DFT results

Ca-Co-Ni compound Ca<sub>2</sub>CoNi<sub>3</sub> (#12) by PBEsol+DMFT -> maximum dynamically screened moment of a d shell in the paramagnetic state 0.644 μ_B, largest instantaneous d-shell moment m<sub>inst</sub> 1.447 μ_B, ratio of the quasiparticle effective mass to the band mass 1.878
V-W compound V<sub>8</sub>W (#139) by PBEsol+DMFT -> maximum dynamically screened moment of a d shell in the paramagnetic state 0.300 μ_B, largest instantaneous d-shell moment m<sub>inst</sub> 1.906 μ_B, ratio of the quasiparticle effective mass to the band mass 1.287
vanadium disulfide (#187) by PBEsol+DMFT -> maximum dynamically screened moment of a d shell in the paramagnetic state 0.475 μ_B, largest instantaneous d-shell moment m<sub>inst</sub> 1.804 μ_B, ratio of the quasiparticle effective mass to the band mass 1.488
Ti<sub>6</sub>O (titanium oxide) (#162), -1.2% isotropic strain within the (11-20) plane by PBEsol+DMFT -> maximum dynamically screened moment of a d shell in the paramagnetic state 0.123 μ_B, largest instantaneous d-shell moment m<sub>inst</sub> 1.650 μ_B, ratio of the quasiparticle effective mass to the band mass 1.240
Mo<sub>2</sub>TaV<sub>3</sub>C<sub>4</sub> (molybdenum tantalum vanadium carbide) (#164) by PBEsol+DMFT -> maximum dynamically screened moment of a d shell in the paramagnetic state 0.203 μ_B, largest instantaneous d-shell moment m<sub>inst</sub> 1.779 μ_B, ratio of the quasiparticle effective mass to the band mass 1.180
Fe-Co-Pt compound Fe<sub>3</sub>Co<sub>4</sub>Pt<sub>3</sub> (#156) by PBEsol+DMFT -> maximum dynamically screened moment of a d shell in the paramagnetic state 2.298 μ_B, largest instantaneous d-shell moment m<sub>inst</sub> 2.659 μ_B
Co-Cu-Mg compound Co<sub>3</sub>CuMg<sub>2</sub> (#156), at 4.5 gigapascals by PBEsol+DMFT -> maximum dynamically screened moment of a d shell in the paramagnetic state 0.772 μ_B, largest instantaneous d-shell moment m<sub>inst</sub> 1.550 μ_B, ratio of the quasiparticle effective mass to the band mass 2.358
Cu<sub>6</sub>MoO<sub>8</sub> (copper molybdenum oxide) (#200), [110] axis strained uniaxially by -3.6% by PBEsol+DMFT -> maximum dynamically screened moment of a d shell in the paramagnetic state 1.832 μ_B, largest instantaneous d-shell moment m<sub>inst</sub> 2.195 μ_B